Relaxed structures from a DFT study of interstitial Hf at the 90° Shockley partial in Si (Fd-3m)

They can include metastable forms and reference structures, such as a clean host or a free molecule. Learned potentials proposed many of the starting structures, and made any amorphous part.

The defect in the dipole's cell (HfSi576, charge +1, net moment 3 μB), relaxed in r2SCAN:
577
Lattice="18.8602 -18.9094 0.0129 21.0645 18.9094 -0.0214 0 0 15.3992" pbc="T T T"
Si 19.652 -16.151 0.022
Si 21.837 -15.347 0.021
Si 15.084 -12.991 0.021
Si 21.744 -12.99 0.015
Si 17.305 -12.199 0.019
Si 23.928 -12.161 0.013
Si 10.548 -9.855 0.025
Si 17.268 -9.835 0.015
Si 23.901 -9.82 0.01
Si 19.493 -9.051 0.013
Si 19.52 -6.691 0.013
Si 26.127 -6.701 0.002
Si 8.255 -5.876 0.014
Si 15.071 -5.894 0.006
Si 21.748 -5.902 0.01
Si 28.34 -5.937 0.025
Si 28.382 -3.592 0.034
Si 15.167 -3.528 0.005
Si 21.85 -3.544 0.01
Si 3.68 -2.757 0.02
Si 17.441 -2.756 0.006
Si 24.084 -2.756 0.003
Si 17.735 -0.407 0.014
Si 1.085 0.396 0.031
Si 19.972 0.397 -0.003
Si 20.251 2.747 0.008
Si 7.343 2.791 0.002
Si 13.743 2.895 0.017
Si 22.498 3.544 0.01
Si 15.952 3.605 0.007
Si 36.261 3.556 0.008
Si 29.356 5.826 0.021
Si 16.014 5.94 0.01
Si 22.611 5.902 0.005
Si 18.224 6.71 0.003
Si 24.853 6.68 0.009
Si 31.594 6.654 0.011
Si 24.888 9.047 0.004
Si 11.644 9.06 -0.008
Si 18.247 9.056 0.005
Si 13.849 9.822 0.026
Si 20.454 9.848 -0.001
Si 27.123 9.829 0.014
Si 20.422 12.203 -0.003
Si 27.101 12.206 0
Si 16.022 12.935 -0.009
Si 22.63 12.994 -0.005
Si 22.538 15.353 -0.007
Si 18.11 16.124 -0.009
Si 3.351 -0.399 0.082
Si 7.631 0.428 0.072
Si 34.071 2.666 0.1
Si 29.307 3.431 0.058
Si 13.827 12.154 0.06
Si 30.598 -2.868 0.163
Si 13.348 0.613 0.263
Si 31.137 -0.628 0.677
Si 11.135 0.617 1.255
Si 33.34 -0.621 1.673
Si 11.72 -3.422 1.806
Si 10.579 2.867 1.76
Si 18.538 -15.343 1.947
Si 18.432 -12.987 1.941
Si 25.028 -12.96 1.923
Si 13.9 -12.251 1.938
Si 20.638 -12.196 1.938
Si 13.896 -9.859 1.931
Si 20.602 -9.841 1.934
Si 27.188 -9.821 1.908
Si 16.136 -9.06 1.94
Si 29.406 -9.099 1.927
Si 9.425 -9.033 1.946
Si 22.809 -9.042 1.935
Si 29.4 -6.78 1.935
Si 16.168 -6.684 1.942
Si 22.835 -6.692 1.933
Si 9.434 -6.63 1.931
Si 18.415 -5.907 1.938
Si 25.05 -5.912 1.927
Si 11.686 -5.821 1.87
Si 25.138 -3.56 1.929
Si 4.834 -3.534 1.948
Si 18.517 -3.543 1.941
Si 33.749 -2.91 1.934
Si 20.767 -2.753 1.932
Si 14.056 -2.7 1.909
Si 21.04 -0.401 1.915
Si 27.606 -0.434 1.888
Si 23.311 0.388 1.867
Si 37.716 0.399 1.921
Si 23.608 2.738 1.922
Si 4.082 2.761 1.935
Si 16.962 2.755 1.937
Si 32.716 3.393 1.947
Si 19.187 3.547 1.934
Si 25.898 3.491 1.922
Si 6.232 3.608 1.906
Si 12.712 3.73 1.922
Si 32.723 5.807 1.921
Si 19.293 5.901 1.93
Si 25.981 5.868 1.921
Si 12.735 6.036 1.931
Si 14.949 6.738 1.935
Si 21.517 6.698 1.929
Si 8.345 6.766 1.863
Si 28.264 9.031 1.936
Si 14.953 9.064 1.947
Si 21.553 9.057 1.927
Si 17.152 9.845 1.93
Si 23.777 9.847 1.926
Si 17.118 12.187 1.93
Si 23.754 12.212 1.923
Si 19.31 12.985 1.924
Si 25.977 13.009 1.926
Si 19.215 15.335 1.918
Si 21.399 16.141 1.917
Si 21.087 18.5 1.929
Si 16.34 -16.149 1.951
Si 31.594 -6.019 2.024
Si 27.355 -2.791 1.96
Si 7.056 -2.703 1.957
Si 14.528 -0.372 2.01
Si 4.482 0.414 2.001
Si 16.745 0.401 1.962
Si 30.372 2.637 2.032
Si 28.242 6.63 1.957
Si 31.575 -3.696 2.096
Si 6.794 -0.337 2.108
Si 29.803 0.331 2.325
Si 11.233 -0.341 3.462
Si 34.252 0.331 3.683
Si 9.471 3.683 3.696
Si 26.092 -9.071 3.84
Si 12.776 -9.027 3.846
Si 12.793 -6.628 3.824
Si 24.073 -2.762 3.849
Si 10.658 -2.647 3.753
Si 24.29 -0.408 3.825
Si 36.567 -0.421 3.788
Si 1.108 0.404 3.848
Si 26.507 0.367 3.778
Si 33.99 2.699 3.828
Si 13.683 2.783 3.828
Si 22.512 3.541 3.845
Si 36.214 3.534 3.836
Si 22.624 5.904 3.847
Si 9.452 6.007 3.765
Si 24.87 6.685 3.843
Si 24.907 9.061 3.845
Si 20.413 12.192 3.849
Si 27.145 12.254 3.845
Si 22.619 12.985 3.846
Si 22.52 15.341 3.841
Si 18.109 16.141 3.84
Si 19.659 -16.147 3.87
Si 21.842 -15.341 3.871
Si 15.069 -13.009 3.857
Si 21.741 -12.991 3.863
Si 17.294 -12.211 3.861
Si 23.932 -12.194 3.858
Si 10.547 -9.864 3.861
Si 23.893 -9.851 3.856
Si 17.266 -9.847 3.859
Si 19.491 -9.059 3.858
Si 19.522 -6.7 3.857
Si 26.093 -6.744 3.851
Si 28.308 -6.044 3.856
Si 15.055 -5.868 3.864
Si 21.746 -5.906 3.856
Si 8.319 -5.798 3.863
Si 28.329 -3.737 3.866
Si 21.847 -3.551 3.852
Si 34.819 -3.618 3.885
Si 15.127 -3.491 3.87
Si 8.31 -3.384 3.854
Si 3.656 -2.766 3.864
Si 17.42 -2.742 3.867
Si 3.339 -0.406 3.871
Si 17.72 -0.393 3.922
Si 13.43 0.426 3.901
Si 19.99 0.396 3.873
Si 20.264 2.747 3.855
Si 26.976 2.695 3.876
Si 7.298 2.893 3.857
Si 15.899 3.554 3.858
Si 29.353 5.822 3.909
Si 15.991 5.905 3.86
Si 31.602 6.641 3.85
Si 18.205 6.688 3.853
Si 11.644 6.772 3.853
Si 18.236 9.037 3.851
Si 11.639 9.091 3.86
Si 13.857 9.813 3.88
Si 20.443 9.837 3.852
Si 27.146 9.861 3.852
Si 13.841 12.134 3.913
Si 16.02 12.95 3.865
Si 30.463 -2.875 4.028
Si 29.313 3.423 3.975
Si 7.705 0.603 4.124
Si 29.903 -0.624 4.533
Si 9.908 0.608 5.124
Si 27.689 -0.62 5.523
Si 10.446 2.851 5.629
Si 11.71 -3.431 5.738
Si 33.403 -0.44 5.712
Si 37.701 0.392 5.705
Si 8.359 6.747 5.715
Si 21.107 18.508 5.743
Si 16.316 -16.157 5.779
Si 18.521 -15.354 5.79
Si 18.422 -12.996 5.787
Si 25.026 -12.945 5.797
Si 13.944 -12.201 5.781
Si 20.63 -12.206 5.787
Si 20.591 -9.851 5.786
Si 13.919 -9.825 5.768
Si 27.195 -9.83 5.76
Si 22.799 -9.06 5.78
Si 29.4 -9.068 5.795
Si 9.425 -9.038 5.783
Si 16.155 -9.045 5.781
Si 16.182 -6.678 5.777
Si 22.817 -6.715 5.782
Si 29.396 -6.747 5.803
Si 9.433 -6.639 5.783
Si 31.6 -6.006 5.845
Si 18.427 -5.904 5.781
Si 25.027 -5.946 5.776
Si 11.681 -5.828 5.761
Si 25.086 -3.611 5.779
Si 4.819 -3.549 5.779
Si 18.531 -3.546 5.779
Si 27.295 -2.902 5.77
Si 20.78 -2.752 5.779
Si 33.701 -2.802 5.785
Si 7.027 -2.706 5.77
Si 14.017 -2.693 5.818
Si 21.059 -0.403 5.79
Si 4.32 0.408 5.822
Si 16.586 0.407 5.846
Si 23.297 0.401 5.771
Si 16.95 2.749 5.785
Si 4.085 2.772 5.783
Si 23.588 2.751 5.777
Si 19.183 3.539 5.776
Si 25.859 3.527 5.774
Si 32.842 3.518 5.768
Si 6.241 3.63 5.801
Si 12.659 3.583 5.755
Si 12.703 5.928 5.763
Si 19.291 5.898 5.776
Si 25.968 5.893 5.777
Si 32.787 5.89 5.767
Si 14.915 6.694 5.786
Si 21.517 6.689 5.771
Si 28.225 6.666 5.802
Si 14.936 9.033 5.801
Si 21.552 9.048 5.773
Si 28.256 9.053 5.783
Si 17.143 9.814 5.778
Si 23.776 9.836 5.77
Si 17.121 12.155 5.775
Si 23.749 12.2 5.767
Si 19.305 12.984 5.772
Si 25.969 12.997 5.767
Si 19.218 15.341 5.766
Si 21.405 16.145 5.767
Si 31.575 -3.684 5.901
Si 6.528 -0.372 5.884
Si 14.264 -0.333 5.947
Si 30.624 2.674 5.881
Si 31.219 0.368 6.18
Si 9.815 -0.372 7.309
Si 26.767 0.323 7.537
Si 10.409 -2.679 7.596
Si 24.445 -0.415 7.639
Si 34.522 0.338 7.599
Si 34.076 2.679 7.631
Si 9.467 3.676 7.588
Si 9.443 5.998 7.642
Si 19.651 -16.15 7.716
Si 21.837 -15.347 7.718
Si 15.087 -12.984 7.707
Si 21.743 -12.99 7.713
Si 17.308 -12.196 7.714
Si 23.927 -12.161 7.712
Si 10.551 -9.852 7.705
Si 17.27 -9.831 7.71
Si 23.901 -9.82 7.708
Si 12.789 -9.045 7.693
Si 19.494 -9.049 7.71
Si 26.108 -9.041 7.686
Si 12.816 -6.661 7.672
Si 19.521 -6.689 7.711
Si 26.126 -6.702 7.701
Si 8.256 -5.876 7.704
Si 15.073 -5.892 7.704
Si 21.748 -5.902 7.708
Si 28.339 -5.937 7.723
Si 28.38 -3.593 7.731
Si 34.808 -3.636 7.686
Si 8.185 -3.504 7.697
Si 15.168 -3.527 7.703
Si 21.85 -3.544 7.708
Si 3.681 -2.757 7.719
Si 17.442 -2.755 7.704
Si 24.084 -2.757 7.701
Si 17.736 -0.406 7.713
Si 36.737 -0.42 7.663
Si 1.086 0.396 7.729
Si 19.974 0.397 7.694
Si 20.251 2.747 7.705
Si 27.007 2.686 7.654
Si 7.343 2.791 7.702
Si 13.743 2.894 7.717
Si 29.306 3.435 7.725
Si 22.499 3.544 7.7
Si 15.952 3.605 7.707
Si 36.264 3.563 7.702
Si 29.36 5.83 7.711
Si 16.014 5.94 7.71
Si 22.61 5.902 7.701
Si 11.647 6.739 7.683
Si 18.224 6.71 7.703
Si 24.852 6.682 7.698
Si 31.601 6.658 7.681
Si 24.887 9.048 7.699
Si 11.644 9.061 7.692
Si 18.247 9.055 7.705
Si 13.849 9.823 7.726
Si 20.454 9.848 7.698
Si 27.12 9.837 7.704
Si 20.422 12.203 7.696
Si 27.1 12.211 7.697
Si 16.02 12.938 7.69
Si 22.63 12.995 7.694
Si 22.538 15.353 7.692
Si 18.107 16.125 7.69
Si 3.351 -0.398 7.781
Si 7.631 0.428 7.772
Si 13.826 12.155 7.759
Si 30.593 -2.859 7.86
Si 13.348 0.613 7.963
Si 31.119 -0.611 8.366
Si 11.135 0.617 8.955
Si 33.323 -0.611 9.36
Si 11.721 -3.42 9.505
Si 10.579 2.867 9.46
Si 32.81 3.344 9.513
Si 16.345 -16.15 9.641
Si 18.542 -15.343 9.643
Si 18.432 -12.987 9.637
Si 25.027 -12.959 9.623
Si 13.941 -12.224 9.639
Si 20.638 -12.197 9.637
Si 13.912 -9.839 9.623
Si 20.6 -9.841 9.633
Si 27.188 -9.821 9.608
Si 29.405 -9.098 9.627
Si 9.416 -9.025 9.619
Si 16.149 -9.047 9.638
Si 22.808 -9.044 9.635
Si 29.399 -6.778 9.634
Si 16.174 -6.675 9.64
Si 22.832 -6.696 9.633
Si 9.434 -6.621 9.626
Si 18.42 -5.901 9.637
Si 25.047 -5.918 9.626
Si 11.689 -5.818 9.566
Si 25.13 -3.568 9.628
Si 4.834 -3.534 9.648
Si 18.519 -3.539 9.64
Si 33.745 -2.901 9.628
Si 20.769 -2.751 9.63
Si 14.058 -2.699 9.608
Si 27.586 -0.454 9.583
Si 21.041 -0.4 9.613
Si 23.313 0.387 9.562
Si 37.716 0.399 9.615
Si 23.603 2.737 9.614
Si 4.08 2.76 9.633
Si 16.964 2.756 9.637
Si 19.19 3.546 9.633
Si 25.891 3.5 9.589
Si 6.23 3.608 9.605
Si 12.712 3.73 9.622
Si 19.295 5.901 9.629
Si 25.976 5.875 9.613
Si 32.781 5.869 9.571
Si 12.735 6.037 9.631
Si 28.234 6.645 9.628
Si 14.949 6.738 9.635
Si 21.518 6.698 9.626
Si 8.344 6.767 9.562
Si 28.255 9.041 9.627
Si 14.953 9.065 9.646
Si 21.553 9.057 9.626
Si 17.152 9.846 9.629
Si 23.777 9.847 9.623
Si 17.118 12.188 9.627
Si 23.754 12.212 9.623
Si 19.31 12.985 9.623
Si 25.977 13.01 9.624
Si 19.215 15.335 9.615
Si 21.399 16.141 9.616
Si 21.087 18.5 9.626
Si 31.592 -6.016 9.722
Si 27.346 -2.806 9.659
Si 7.057 -2.704 9.656
Si 14.529 -0.371 9.709
Si 4.481 0.414 9.7
Si 16.747 0.402 9.661
Si 30.326 2.574 9.674
Si 31.572 -3.692 9.791
Si 6.794 -0.338 9.807
Si 29.772 0.304 10.042
Si 11.234 -0.341 11.162
Si 34.255 0.317 11.369
Si 9.47 3.683 11.395
Si 26.091 -9.071 11.54
Si 12.804 -9.014 11.546
Si 12.798 -6.615 11.525
Si 24.067 -2.771 11.55
Si 10.659 -2.647 11.454
Si 24.273 -0.419 11.526
Si 36.574 -0.423 11.484
Si 26.493 0.332 11.48
Si 1.107 0.404 11.546
Si 34.06 2.673 11.527
Si 13.684 2.783 11.527
Si 22.516 3.541 11.544
Si 36.249 3.542 11.538
Si 22.624 5.904 11.546
Si 9.451 6.007 11.464
Si 24.87 6.686 11.541
Si 31.618 6.771 11.541
Si 24.905 9.062 11.544
Si 20.413 12.192 11.548
Si 27.144 12.254 11.545
Si 22.62 12.984 11.546
Si 22.521 15.341 11.541
Si 18.111 16.139 11.538
Si 19.658 -16.147 11.57
Si 21.841 -15.341 11.57
Si 15.085 -13.006 11.558
Si 21.74 -12.991 11.563
Si 17.305 -12.209 11.563
Si 23.931 -12.194 11.558
Si 23.892 -9.851 11.556
Si 10.547 -9.77 11.564
Si 17.269 -9.844 11.559
Si 19.493 -9.059 11.559
Si 19.521 -6.7 11.557
Si 26.093 -6.744 11.552
Si 28.308 -6.043 11.556
Si 15.062 -5.862 11.564
Si 21.745 -5.908 11.557
Si 8.319 -5.799 11.563
Si 28.329 -3.736 11.568
Si 21.842 -3.555 11.553
Si 34.819 -3.615 11.578
Si 15.129 -3.487 11.57
Si 8.31 -3.385 11.554
Si 3.656 -2.767 11.564
Si 17.422 -2.74 11.567
Si 3.338 -0.406 11.57
Si 17.722 -0.392 11.622
Si 13.43 0.426 11.601
Si 19.993 0.396 11.572
Si 20.267 2.748 11.555
Si 26.88 2.673 11.572
Si 7.297 2.893 11.557
Si 15.9 3.554 11.557
Hf 31.612 4.207 11.567
Si 29.296 5.846 11.586
Si 15.992 5.905 11.559
Si 18.206 6.688 11.552
Si 11.643 6.772 11.552
Si 18.236 9.038 11.55
Si 11.639 9.091 11.559
Si 13.856 9.814 11.578
Si 20.444 9.837 11.551
Si 27.144 9.862 11.551
Si 13.841 12.136 11.611
Si 16.019 12.952 11.561
Si 30.466 -2.878 11.729
Si 29.183 3.346 11.672
Si 7.705 0.603 11.823
Si 29.905 -0.629 12.251
Si 9.908 0.608 12.824
Si 27.69 -0.616 13.237
Si 10.446 2.851 13.328
Si 11.71 -3.43 13.439
Si 33.428 -0.444 13.412
Si 37.703 0.391 13.405
Si 8.359 6.747 13.414
Si 21.108 18.507 13.443
Si 16.323 -16.159 13.489
Si 18.526 -15.355 13.495
Si 18.423 -12.997 13.492
Si 25.026 -12.945 13.496
Si 13.967 -12.204 13.481
Si 20.63 -12.206 13.49
Si 20.591 -9.851 13.487
Si 13.922 -9.827 13.475
Si 27.195 -9.83 13.46
Si 22.799 -9.06 13.481
Si 29.401 -9.068 13.495
Si 9.413 -9.031 13.511
Si 16.158 -9.045 13.483
Si 16.183 -6.678 13.479
Si 22.817 -6.714 13.483
Si 29.397 -6.746 13.504
Si 9.431 -6.631 13.489
Si 31.603 -6.007 13.545
Si 18.427 -5.905 13.482
Si 25.028 -5.946 13.477
Si 11.682 -5.827 13.465
Si 4.819 -3.551 13.48
Si 25.086 -3.611 13.48
Si 18.53 -3.546 13.48
Si 27.296 -2.901 13.473
Si 20.779 -2.753 13.481
Si 33.709 -2.807 13.487
Si 7.027 -2.707 13.47
Si 14.018 -2.693 13.518
Si 21.056 -0.404 13.492
Si 4.319 0.408 13.522
Si 16.587 0.408 13.546
Si 23.294 0.398 13.476
Si 16.952 2.75 13.484
Si 23.58 2.749 13.483
Si 4.084 2.772 13.483
Si 19.186 3.539 13.476
Si 25.848 3.534 13.503
Si 6.24 3.63 13.501
Si 12.658 3.583 13.454
Si 12.703 5.928 13.462
Si 19.293 5.898 13.476
Si 25.961 5.898 13.48
Si 32.812 5.911 13.518
Si 14.915 6.694 13.484
Si 21.52 6.689 13.473
Si 28.22 6.661 13.515
Si 14.937 9.034 13.5
Si 21.553 9.049 13.473
Si 28.249 9.049 13.484
Si 17.144 9.815 13.476
Si 23.777 9.835 13.472
Si 17.121 12.156 13.473
Si 23.749 12.199 13.468
Si 19.306 12.984 13.471
Si 25.97 12.994 13.469
Si 19.219 15.34 13.465
Si 21.405 16.144 13.466
Si 31.581 -3.685 13.601
Si 6.527 -0.373 13.583
Si 14.265 -0.332 13.647
Si 30.595 2.608 13.639
Si 32.944 3.453 13.594
Si 31.246 0.34 13.894
Si 9.814 -0.372 15.009
Si 26.764 0.328 15.246
Si 10.408 -2.679 15.297
Si 24.444 -0.414 15.344
Si 34.531 0.334 15.311
Si 9.467 3.675 15.287
Si 9.443 5.998 15.341
Si 12.786 -9.05 15.399
Si 26.108 -9.04 15.386
Si 12.815 -6.664 15.375
Si 34.812 -3.641 15.389
Si 8.184 -3.504 15.399
Si 36.744 -0.422 15.366
Si 27.005 2.688 15.378
Si 11.647 6.739 15.383
